Computed values

r2SCAN+D3(BJ) run on Ca2RhGeSn in C2/m, (010) surface, 8.8 Å film finished: vacuum work function = 3.36 eV
DFT-LDA run on tetragonal Pt9 Sn1 Zn2 in P4/mmm, no. 123 finished: near-Fermi-level density of states (DOS, window half-width ≈ 0.4 eV) = 0.710 states/eV per atom
r2SCAN meta-GGA run on tetragonal Ba1 Co1 Fe1 P2 in I-4m2, no. 119 finished: formation enthalpy = -0.82 eV atom⁻¹
r2SCAN+SOC run on tetragonal C2 Si1 Ta2 V1 in I4mm, no. 107, neutral silicon vacancy, pure-element reservoirs, 30-atom supercell finished: E_f = 1.23 eV
DFT (PBEsol) run on orthorhombic Mo3 Nb1 W2 in Cmmm, no. 65 finished: Debye temperature derived from elastic moduli = 411.4 K
vdW-DF2 run on FrCuF3 in I4/mcm, (100) surface, 13.3 Å film finished: vacuum work function = 6.59 eV
PET-OMat-S (machine-learned potential) run on Ca4SnP in P4/mmm finished: atomic volume = 31.2 Å3/atom
DFT-LDA run on orthorhombic perovskite YScO3 (001) surface, 8.1-Å-thick slab (remark: doubtful: it includes the strain energy of another functional's geometry) finished: surface energy per unit area = 1.71 J/m^2
DFT (PBEsol) run on tetragonal Fe2 Mn1 Ni5 Pt2 in P4mm, no. 99, gallium replacing nickel (site 5 of 5), Ga doping level: 5% finished: near-Fermi-level density of states (DOS, window half-width ≈ 0.4 eV) = 1.150 states/eV per atom, spin polarization near EF = -29.22 %, net spin magnetization integrated over the cell = 47.82 μ_B, maximum site-projected spin moment = 3.194 μ_B
HSE06 hybrid DFT run on tetragonal Al5 Co1 Cu3 in I-4m2, no. 119 (remark: doubtful: it includes the strain energy of another functional's geometry) finished: formation enthalpy = -0.04 eV atom⁻¹
PET-OMat-S (machine-learned potential) run on Sr2GaGeN in P21/m finished: atomic volume = 23.9 Å3/atom
DFT (PBEsol) run on Y2CoZn in Fm-3m finished: lowest optical-branch frequency at the BZ center (negative for an imaginary mode) = 81.99 cm⁻¹
DFT (PBEsol) run on tetragonal Cd1 Hg3 Se4 in I-42m, no. 121, arsenic replacing selenium, on 1 of 16 sublattice sites (remark: doubtful) finished: net spin magnetization integrated over the cell = 0.485 μ_B, maximum site-projected spin moment = 0.096 μ_B
r2SCAN meta-GGA run on NbNiB2 in Pnma, (001) surface, 4.1 Å film finished: vacuum work function = 4.80 eV
HSE06 hybrid DFT run on GeSiO4 in I-4, Sn substituting for Ge, 1 in 5 finished: calculated largest gap near EF = 6.166 eV, calculated energy of the lowest unoccupied state relative to the highest occupied state = 6.166 eV
DFT (PBEsol) run on ScCu8Sn3 in P3m1, neutral Cu vacancy (site 3 of 4), 36-atom cell, from the pure elements finished: E_f = 0.80 eV
r2SCAN meta-GGA run on tetragonal Ge2 Nb1 Ta2 (100) surface in P4/mbm, no. 127, 6.8-Å-thick slab finished: average distance from each atom to its closest neighbor = 2.617 Å, film thickness measured between the outermost atomic centers = 5.504 Å, shortest interatomic distance = 2.589 Å
DFT (PBEsol) run on orthorhombic B1 Ga2 N3 in Imm2, no. 44, neutral gallium antisite on the boron site, pure-element reservoirs, 30-atom supercell finished: E_f = 1.08 eV
vdW-DF3-opt1 run on cubic Ba3 Mg1 O1 in Pm-3m, no. 221, lithium replacing magnesium, on 1 of 8 sublattice sites (remark: doubtful: it includes the strain energy of another functional's geometry) finished: ΔE_sub = 0.35 eV
MS-B86bl run on monoclinic In5 Pt1 in C2/m, no. 12, thallium replacing indium (site 3 of 4), on 1 of 20 sublattice sites (remark: doubtful) finished: near-Fermi-level density of states (DOS, window half-width ≈ 0.4 eV) = 0.245 states/eV per atom
r2SCAN meta-GGA run on tetragonal In4 Sb3 Se1 in I-42m, no. 121, bismuth replacing antimony (site 2 of 2), on 1 of 12 sublattice sites finished: lattice constant a = 6.584 Å, c-axis lattice parameter = 13.03 Å, doped-site bond distance d_avg, averaged over the 4 nearest neighbours = 2.908 Å, relative change in volume per atom = 0.573 %
PET-MAD-S 1.6 (machine-learned potential) run on tetragonal Rh1 Ru1 Ti1 Zn1 in P4mm, no. 99 finished: formation enthalpy = -0.65 eV atom⁻¹
N12 run on monoclinic Ag2 In1 S1 Se2 in Cc, no. 9, cadmium replacing indium, on 1 of 6 sublattice sites (remark: doubtful: it includes the strain energy of another functional's geometry) finished: ΔE_sub = 0.90 eV
DFT (PBEsol) run on Y2ZnAl in Amm2 finished: near-Fermi-level density of states (DOS, window half-width ≈ 0.4 eV) = 1.012 states/eV per atom
r2SCAN meta-GGA run on monoclinic Sb2 Sc3 Te1 in C2/m, no. 12, manganese replacing antimony, on 1 of 10 sublattice sites finished: lattice constant a = 7.174 Å, cell parameter along the b axis = 12.45 Å, c-axis lattice parameter = 4.146 Å, doped-site bond distance d_avg, averaged over the 6 nearest neighbours = 2.511 Å, relative change in volume per atom = -0.951 %
rVV10 run on monoclinic Hf4 Se10 Zr1 in C2/m, no. 12, neutral selenium vacancy (site 1 of 3), pure-element reservoirs, 45-atom supercell (remark: doubtful) finished: E_f = 2.94 eV
DFT (PBEsol) run on Pd8Zn3P2 in Cmmm, (010) surface, 12.7 Å film finished: calculated E_gap = 0.00 eV
r2SCAN meta-GGA run on tetragonal Ag1 Pd15 Sn4 in P4/mmm, no. 123, neutral palladium vacancy (site 4 of 6), pure-element reservoirs, 40-atom supercell finished: E_f = 1.25 eV
DFT (PBEsol) run on orthorhombic Co2 Mo1 Si3 Ti3 (010) surface in Amm2, no. 38, 21.5-Å-thick slab finished: near-Fermi-level density of states (DOS, window half-width ≈ 0.2 eV) = 0.690 states/eV per atom
r2SCAN meta-GGA run on tetragonal Cu4 Ni1 Pt4 (001) surface in I4/mmm, no. 139, 5.5-Å-thick slab (remark: doubtful) finished: vacuum work function = 5.05 eV
DFT (PBEsol) run on TiVO4 in C2221 finished: near-Fermi-level density of states (DOS, window half-width ≈ 0.4 eV) = 0.450 states/eV per atom, spin polarization near EF = 81.86 %, maximum site-projected spin moment = 0.776 μ_B
DFT (PBEsol) run on FrYO2 in P63/mmc, (11-20) surface, 7.1 Å film finished: electron affinity = 1.17 eV